Computed values

| crystal | space group | theory | result |
|---|---|---|---|
| Sc2ZrRu2 | Cmmm | DFT-r2SCAN | modulus of the zirconium nuclear quadrupole coupling e²Qq/h 12.4 MHz; highest Zr NQR frequency 3.70 MHz; V_zz(Ru) 4.50 ×10²¹ V/m²; asymmetry parameter η of the Ru EFG tensor 0.33; modulus of the ruthenium nuclear quadrupole coupling e²Qq/h 50.0 MHz; highest Ru NQR frequency 14.7 MHz |
| Sc2LiSbO6 | R3, No. 146 | DFT-r2SCAN | modulus of the antimony nuclear quadrupole coupling e²Qq/h 15.2 MHz; highest Sb NQR frequency 4.56 MHz |
| Yb2CuB2O6 | C2/m, No. 12 | DFT-r2SCAN | modulus of the boron nuclear quadrupole coupling e²Qq/h 2.68 MHz; highest B NQR frequency 1.34 MHz |
| Zr-Cu-Au-Al compound Zr3CuAu2Al3 | P-62m, No. 189 | DFT-r2SCAN | modulus of the copper nuclear quadrupole coupling e²Qq/h 1.66 MHz; highest Cu NQR frequency 0.829 MHz; V_zz(Al) -1.06 ×10²¹ V/m²; asymmetry parameter η of the Al EFG tensor 0.43; modulus of the aluminum nuclear quadrupole coupling e²Qq/h 3.75 MHz; highest Al NQR frequency 1.09 MHz |
| barium metatantalate | P4/mmm, No. 123 | DFT-r2SCAN | modulus of the tantalum nuclear quadrupole coupling e²Qq/h 336 MHz; highest Ta NQR frequency 72.0 MHz |
| Y-Ru-In compound Y4RuIn | F-43m, No. 216 | DFT-r2SCAN | modulus of the indium nuclear quadrupole coupling e²Qq/h 181 MHz; highest In NQR frequency 30.1 MHz |
| RbBe2InF8 | C2/m | DFT-r2SCAN | modulus of the beryllium nuclear quadrupole coupling e²Qq/h 0.566 MHz; highest Be NQR frequency 0.284 MHz; V_zz(In) -2.29 ×10²¹ V/m²; asymmetry parameter η of the In EFG tensor 0.63; modulus of the indium nuclear quadrupole coupling e²Qq/h 42.8 MHz; highest In NQR frequency 6.89 MHz |
| Cs4InCl5 | I4 | r2SCAN+rVV10 | modulus of the indium nuclear quadrupole coupling e²Qq/h 229 MHz; highest In NQR frequency 38.1 MHz |